{"compound": "CH3Cl adsorbed on Si-terminated hexagonal MoSi2(10-11)", "method": "rev-vdW-DF2", "longest C-H bond length within the adsorbate [Å]": 1.10, "C-Cl bond length within the adsorbate [Å]": 1.80}